[r²SCAN+rVV10] YP12I3 [P-1]: D_calc = 3.27 g cm⁻³, decomposition energy (negative if stable) = 29 meV per atom, cohesion energy = 3.58 eV atom⁻¹
[r²SCAN, of the electrons alone, at long wavelengths] ordered SrHf0.5Zr0.5O3 [P21/m, no. 11]: n = 2.041, Δn = 0.009
[r²SCAN] NaCuIn2S4 [I-4]: D_calc = 3.88 g cm⁻³, decomposition energy (negative if stable) = 52 meV per atom
[HSE06] Br2IRb2Tl [P-3m1, no. 164]: calculated VBM–CBM gap = 4.0 eV
[r²SCAN+rVV10] KScSe2 [R-3m], gap: own, wavelength: 589, thickness: 500: calculated energy of the absorption threshold above the fundamental gap = 0.65 eV, calculated Kane energy parameter of the lowest vertical band-to-band transition = 2.01 eV, difference in optical absorption threshold between polarizations = 0.34 eV, absorption coefficient at 589 nm = 0.00 per μm, maximum theoretical power conversion efficiency (PCE) of a solar absorber layer 500 nm thick = 10.2 %, refractive index n (λ = 589 nm) = 2.94
[r²SCAN] Mg2In intermetallic [I41/amd, no. 141]: net magnetic moment μ = 0.0 μ_B/atom
[HSE06] AsCa3N [P63/mmc, no. 194]: calculated direct gap Eg^dir = 1.19 eV
[r²SCAN] Y2TiAl3 intermetallic [R-3m, no. 166]: bandwidth of hyperbolic dispersion = 0.00 eV, CIELAB chroma = 3, L* colour parameter = 78, a* (redness/greenness) = 1, b* (yellowness/blueness) = 3, minimum plasma energy over polarizations = 1.50 eV